DFT results

GeH4 adsorbed on bare Si(100), with buckled dimers (p(2×2)), coverage 0.85 per nm², intact / r2SCAN+rVV10 (remark: at best metastable, as a reacted form is lower in r2SCAN+rVV10) / shortest bond from adsorbate H to surface Si 1.78 Å / largest change in Ge-H bond length on adsorption 0.104 Å
atomic H adsorbed on Si-terminated tetragonal MoSi2(112) precovered with 2.4 N(CH3)2 per nm², periodic surface cell of 1.24 square nanometres / rev-vdW-DF2 / shortest bond from adsorbate H to surface Si 1.51 Å
atomic H adsorbed on Si-terminated C54-TiSi2(111) precovered with 8.8 Br per nm², 1.36 nm² cell / rev-vdW-DF2 (remark: the surface itself rearranges; the layer has a lower arrangement that the search missed; the search may have missed a lower arrangement of the layer; may include a further rebuilding of the surface; the layer is metastable) / shortest bond from adsorbate H to surface Si 1.61 Å / shortest bond from adsorbate H to surface Ti 1.89 Å